D019 Fe3Ge in P63/mmc
functional: phonons alone in PBEsol, with the spins held in order, at 300 K
phonon-limited mean free path of electrons at 300 K: 8.9 nm
phonon-limited resistivity at 300 K: 19.37 μΩ cm